DFT results

Compound & Space group & Functional & Lowest optical phonon at the zone centre (negative if imaginary) [cm⁻¹] \\
\hline
TlKF$_{2}$ & R-3m & DFT-r2SCAN & 43.03 \\